Calculated properties

crystal  system  functional  remark  result
low-density amorphous InGaZnO$_4$ (4.75 g/cm³)  O atom (bonded to 1 In and 2 Ga; 3.20 Å from the defect) at an O vacancy (charge 0; the missing O was bonded to 1 In, 2 Ga and 1 Zn; nearest metals Ga at 1.6 Å, In at 2.1 Å, Ga at 2.2 Å, Zn at 2.5 Å and Ga at 2.9 Å)  DFT (r2SCAN)  such values missed their lab check; a learned potential made the glass  ¹⁷O quadrupolar coupling constant C_Q 5.02 MHz; EFG asymmetry parameter η 0.35
amorphous In-Ga-Zn oxide (In:Ga:Zn = 1:2:1)  O atom (bonded to 3 Ga at 1.84 to 1.88 Å), defect-free, quenched sample 4  HSE06 on r2SCAN geometries  such values missed their lab check; a learned potential made the glass  ¹⁷O quadrupolar coupling constant C_Q 6.01 MHz
non-crystalline In–Ga–Zn oxide with [In]:[Ga]:[Zn] = 2:1:1  O atom (bonded to 1 In and 2 Zn; 2.18 Å from the defect) at an O vacancy (charge +2; the missing O was bonded to 1 In, 1 Ga and 2 Zn; nearest metals Zn at 1.9 Å, In at 2.4 Å, Zn at 2.8 Å, Ga at 2.8 Å and Ga at 3.6 Å)  DFT (r2SCAN)  such values missed their lab check; a learned potential made the glass; includes a lasting rearrangement of the glass  ¹⁷O quadrupolar coupling constant C_Q 6.08 MHz; EFG asymmetry parameter η 0.61
amorphous Ga-Zn-O with Ga:Zn = 2:1  O atom (bonded to 3 Ga; 2.86 Å from the defect) at an O vacancy holding one H (charge -1; as H on metal; the missing O was bonded to 3 Ga; nearest metals Ga at 1.4 Å, Ga at 1.6 Å, Ga at 2.2 Å, Ga at 3.4 Å and Zn at 3.4 Å)  DFT (r2SCAN)  such values missed their lab check; a learned potential made the glass; metals trap two of the electrons, and in HSE06 such forms are almost never as stable as charge +1  ¹⁷O quadrupolar coupling constant C_Q 5.47 MHz; EFG asymmetry parameter η 0.84
amorphous In-Zn-O with In:Zn = 1:3  O atom (bonded to 1 In and 3 Zn; to 1 In and 4 Zn without the defect; 3.76 Å from the defect) at interstitial H (charge -1; as a hydroxyl; nearest metals Zn at 2.3 Å, Zn at 2.4 Å, In at 2.7 Å, Zn at 2.7 Å and Zn at 2.8 Å)  LAK on r2SCAN geometries  such values missed their lab check; a learned potential made the glass; it may ionize in a larger cell; metals trap two of the electrons, and in HSE06 such forms are almost never as stable as charge +1; the sign means little, as η is near 1  ¹⁷O quadrupolar coupling constant C_Q 2.95 MHz
non-crystalline In–Ga–Zn oxide with [In]:[Ga]:[Zn] = 1:3:2  O atom (bonded to 2 In, 1 Ga and 1 Zn; 2.94 Å from the defect) at an O vacancy holding one H (charge +1; as H on metal; the missing O was bonded to 1 In, 1 Ga and 2 Zn; nearest metals Ga at 1.8 Å, Zn at 1.9 Å, In at 2.4 Å, Zn at 2.6 Å and Ga at 3.6 Å)  HSE06 on r2SCAN geometries  such values missed their lab check; a learned potential made the glass; the sign means little, as η is near 1  ¹⁷O quadrupolar coupling constant C_Q -3.11 MHz
non-crystalline In–Ga–Zn oxide with [In]:[Ga]:[Zn] = 2:2:1  O atom (bonded to 2 Ga and 1 Zn; 3.85 Å from the defect) at interstitial H (charge -1; as H on metal; nearest metals In at 1.9 Å, In at 2.0 Å, Ga at 2.6 Å, Ga at 3.1 Å and In at 3.1 Å)  DFT (r2SCAN)  such values missed their lab check; a learned potential made the glass; usually not the lowest form at this charge  ¹⁷O quadrupolar coupling constant C_Q 5.59 MHz; EFG asymmetry parameter η 0.54
amorphous In-Zn-O with In:Zn = 1:1  O atom (bonded to 1 In and 3 Zn at 1.93 to 2.18 Å) (the lower in coupling of 2 such), defect-free, quenched sample 2  DFT (r2SCAN)  such values missed their lab check; a learned potential made the glass  ¹⁷O quadrupolar coupling constant C_Q -2.01 MHz; EFG asymmetry parameter η 0.88
non-crystalline In–Ga–Zn oxide with [In]:[Ga]:[Zn] = 1:3:6  O atom (bonded to 1 Ga and 2 Zn at 1.80 to 1.96 Å), defect-free, quenched sample 1  r2SCAN with semicore states  such values missed their lab check; a learned potential made the glass  ¹⁷O quadrupolar coupling constant C_Q 4.49 MHz
amorphous In-Zn oxide (In:Zn = 1:5)  O atom (bonded to 5 Zn; to 1 In and 3 Zn without the defect; 3.52 Å from the defect) at interstitial H (charge +1; as a hydroxyl; nearest metals Zn at 2.4 Å, Zn at 2.4 Å, Zn at 2.4 Å, Zn at 2.5 Å and Zn at 2.5 Å)  LAK on r2SCAN geometries  such values missed their lab check; a learned potential made the glass  ¹⁷O quadrupolar coupling constant C_Q -1.52 MHz
non-crystalline In–Ga–Zn oxide with [In]:[Ga]:[Zn] = 1:1:4  O atom (bonded to 2 In, 1 Ga and 1 Zn at 1.92 to 2.29 Å), defect-free, quenched sample 3  HSE06 on r2SCAN geometries  such values missed their lab check; a learned potential made the glass  ¹⁷O quadrupolar coupling constant C_Q -2.35 MHz